Simulation summary

The V(Zn)–Al(Ga) center in InGaZnO4 (space group P2/m, monoclinic) (Ga and Zn ordered in rows, charge -2, atom: O with 1 Al at 1.76 Å, 1 Ga at 1.83 Å and 1 Zn at 2.14 Å, 1.8 Å from the defect) was studied in PBEsol ΔSCF on r2SCAN geometries (remark: such values missed their lab check), where its O 1s core-level shift relative to the same site in the perfect crystal equals -1.45 eV and its O 1s core-level binding energy shift relative to the average over O sites in the perfect crystal equals -1.19 eV. Within HSE06 ΔSCF, an O atom (bonded to 3 Al at 1.75 to 2.17 Å; 5.4 Å into the amorphous Al2O3 from the interface) in a stack of Al2O3/Ge(001) stack (remark: atoms' shifts narrowly missed their lab check; one small model of the interface) is found to have an O 1s core-level shift with respect to the mean binding energy in the a-Al2O3 interior of -0.53 eV. Within r2SCAN ΔSCF on HSE06 geometries, an O atom (bonded to 2 Si at 1.61 to 1.62 Å with an angle of 158°; 3.3 Å from the defect's centre; 0.7 Å into the amorphous SiO2 from the interface) at an N dangling bond (backed by two Si) with O in place of the N (charge 0; 1.9 Å into the amorphous SiO2 from the interface) in a stack of SiO2/Si(001) structure after nitridation (remark: atoms' shifts narrowly missed their lab check; one small model of the interface) is found to have an O 1s BE shift (reference: mean peak position inside the amorphous SiO2, defect absent) of -0.81 eV. Within r2SCAN ΔSCF, an O atom (of a hydroxyl; neighbours Zn at 1.91 Å (which has 4 O), Zn at 1.95 Å (4 O), Zn at 2.07 Å (4 O); H at 1.017 Å; 1.02 Å from the defect) at interstitial H (charge +1; as a hydroxyl; nearest metals Zn at 2.2 Å, Zn at 2.4 Å, Zn at 2.5 Å, Ga at 2.7 Å and Zn at 2.9 Å) in amorphous gallium-zinc oxide (2:1 Ga:Zn) (remark: a learned potential made the glass; without the cell's charged background, about 0.2 eV higher per unit of positive charge) is found to have an O 1s core-level binding energy shift relative to the O average in the defect-free film of 1.23 eV. Within r2SCAN ΔSCF on HSE06 geometries, an O atom (bonded to 2 Si at 1.64 Å with an angle of 157°; 1.6 Å from the defect's centre; 0.2 Å into the Si from the interface) at a Si dangling bond (backed by two Si and one O) (charge 0; spin moment 1 μB; 0.6 Å into the Si from the interface) in a stack of HfO2/Si(001) stack (remark: atoms' shifts narrowly missed their lab check; one small model of the interface; the mean of any spin-split line; includes this model's interface dipole) is found to have an O 1s BE shift (reference: mean peak position inside the amorphous HfO2, defect absent) of 0.62 eV. Within r2SCAN ΔSCF, an O atom (neighbours Ga at 1.87 Å (which has 4 O), Zn at 2.00 Å (5 O), In at 2.12 Å (5 O)) in amorphous multicomponent oxide with In, Ga and Zn cations in a mole ratio of 1:3:2 (non-defective cell, melt-quench realization 1) (remark: not checked against measurements; a learned potential made the glass) is found to have an O 1s core-level binding energy shift relative to the O average in the defect-free film of -0.11 eV. Within LAK ΔSCF on r2SCAN geometries, an O atom (neighbours Zn at 2.03 Å (which has 4 O), Zn at 2.07 Å (4 O), In at 2.10 Å (5 O), In at 2.18 Å (6 O); 2.52 Å from the defect) at an O vacancy holding one H (charge -1; as H on metal; the missing O was bonded to 2 In and 1 Zn; nearest metals In at 1.9 Å, Zn at 2.1 Å, In at 2.2 Å, In at 3.2 Å and Zn at 3.6 Å) in amorphous In-Zn oxide (In:Zn = 1:1) (remark: not checked against measurements; a learned potential made the glass; the structure isn't a minimum in HSE06; it may ionize in a larger cell; metals trap two of the electrons, and in HSE06 such forms are almost never as stable as charge +1; without the cell's charged background, about 0.2 eV higher per unit of positive charge) is found to have an O 1s core-level binding energy shift relative to the O average in the defect-free film of -0.11 eV. Within PBEsol ΔSCF on HSE06 geometries, an O atom (bonded to 1 H at 0.98 Å and 2 Al at 1.76 to 1.92 Å; bonded to the added H; 5.6 Å into the amorphous Al2O3 from the interface) at interstitial H (charge +1; 5.1 Å into the amorphous Al2O3 from the interface) in a stack of amorphous Al2O3 on amorphous SiO2 (remark: atoms' shifts narrowly missed their lab check; one small model of the interface; includes a wider rearrangement of the stack) is found to have an O 1s BE shift (reference: mean peak position inside the amorphous Al2O3, defect absent) of 1.29 eV, an initial-state component of the O 1s binding-energy shift, referenced to the average peak position inside the pristine a-Al2O3 of 1.07 eV and an O 1s final-state shift, referenced to the mean peak position in the interior of the pristine amorphous Al2O3 of 0.22 eV.